formula; system; functional; remark; result
α-quartz SiO₂; B at an interstitial site (Bᵢ), charge +2, spin 1/2, about C1 symmetry, nucleus: O with 2 Si at 1.59 to 1.63 Å, 2.67 Å from the atom with the most spin; PBEsol on HSE06 geometries; this charge is never the stable one; "isotropic ¹⁷O hyperfine coupling a -28.6 MHz; axial ¹⁷O hyperfine coupling b (A∥ = a + 2b) -8.36 MHz; quadrupole coupling eQVzz/h of ¹⁷O -4.98 MHz; net spin on the atom (in its Voronoi cell) 0.064 electrons"
baddeleyite-type HfO₂; Ta at an interstitial site (Taᵢ), charge 0, spin 1/2, about C1 symmetry, nucleus: O with 4 Hf at 2.13 to 2.31 Å and 1 Ta at 2.19 Å, 2.19 Å from the atom with the most spin; DFT-HSE06; -; "isotropic ¹⁷O hyperfine coupling a -17.8 MHz; axial ¹⁷O hyperfine coupling b (A∥ = a + 2b) -1.16 MHz; quadrupole coupling eQVzz/h of ¹⁷O 1.96 MHz; field-gradient asymmetry η 0.74; net spin on the atom (in its Voronoi cell) 0.011 electrons; net s spin on the atom (in its PAW sphere) 0.002 electrons"
corundum (Al₂O₃); C–N complex (C(Al)–N(O)), charge +1, spin 1/2, about C1 symmetry, nucleus: O with 1 C at 1.31 Å and 2 Al at 2.02 to 2.21 Å, 2.3 Å from the atom with the most spin; DFT-HSE06; this charge is never the stable one; "isotropic ¹⁷O hyperfine coupling a -3.49 MHz; axial ¹⁷O hyperfine coupling b (A∥ = a + 2b) -7.16 MHz; quadrupole coupling eQVzz/h of ¹⁷O -8.45 MHz; field-gradient asymmetry η 0.56; net spin on the atom (in its Voronoi cell) 0.037 electrons; net s spin on the atom (in its PAW sphere) 0.001 electrons"
monoclinic ZrO₂; Fe substituting for Zr (Fe(Zr)), charge 0, spin 2, about C1 symmetry, nucleus: O with 3 Zr at 2.10 to 2.20 Å and 1 Fe at 2.31 Å, 2.31 Å from the atom with the most spin; PBEsol on HSE06 geometries; the ground state is unsure; "isotropic ¹⁷O hyperfine coupling a -9.91 MHz; axial ¹⁷O hyperfine coupling b (A∥ = a + 2b) -2.78 MHz; quadrupole coupling eQVzz/h of ¹⁷O -1.41 MHz; net spin on the atom (in its Voronoi cell) 0.064 electrons"